## Lu3GeSe2 (Immm)
r2SCAN-L results
formation energy: -1.55 eV/atom